{"formula": "zincite (zinc monoxide)", "case": "vacancy–sodium complex (VO–NaZn), in its lowest form at each charge", "xc": "HSE06", "remark": "not checked against measurements", "change in formation energy at a hydrostatic volume change of -1.5% (charge -1, Fermi level at the valence band top) [meV]": -48, "change in formation energy at a hydrostatic volume change of +1.5% (charge -1, Fermi level at the valence band top) [meV]": 30, "change in formation energy at -2% biaxial strain in the (001) plane (charge -1, Fermi level at the valence band top) [meV]": -64, "change in formation energy at +2% biaxial strain in the (001) plane (charge -1, Fermi level at the valence band top) [meV]": 7, "change in formation energy at -1% strain under uniaxial stress along [100] in the most favourable orientation (charge -1, Fermi level at the valence band top) [meV]": -44, "change in formation energy at +1% strain under uniaxial stress along [100] in the most favourable orientation (charge -1, Fermi level at the valence band top) [meV]": -22}
{"formula": "bare Pnma-NiSi(010) (shortest cell edge along b)", "case": "C atom (bonded to 3 H and N; one of 4 alike) of intact adsorbed SiH2(NMe2)2, coverage 0.89 per nm²", "xc": "RPBE ΔSCF on r²SCAN+rVV10 geometries", "remark": "its lab check passed, but had no case like this; the thin slab distorts; the surface is metastable, as it has a lower form; the hole is probably overscreened in this small cell; a charge-transfer final state, so the main line may lie higher", "core-level C 1s binding energy (from the Fermi level, calibrated to one measured line) [eV]": 286.52}
{"formula": "amorphous Al2O3 with 7.2 OH/nm²", "case": "reaction Mo(CO)6 → Mo(CO)5* + CO at a full inhibitor layer of ethanethiol (bound by EtSH + OH* → C2H5S* + H2O; 4.5 per nm²), 1.11 nm² cell", "xc": "HSE06-D3(BJ)//r²SCAN+rVV10", "remark": "not checked against measurements; from a constrained structure, not a true saddle; one patch of a glass that a learned potential made; the slab has a lower form", "transition-state energy (relative to the separated reactants) [eV]": 2.29, "activation barrier (from the adsorbed state) [eV]": 2.84}
{"formula": "AlHCl2/Ir(111)", "xc": "r²SCAN+rVV10//rev-vdW-DF2", "remark": "the same calculation in rev-vdW-DF2 missed its lab check on binding energies; a bond is so stretched that an adsorbate may be little more than its pieces", "harmonic free energy of adsorption at 10 Pa (200 °C) [eV]": -2.31, "harmonic free energy of adsorption at 10 Pa (300 °C) [eV]": -2.05, "harmonic free energy of adsorption at 10 Pa (400 °C) [eV]": -1.79}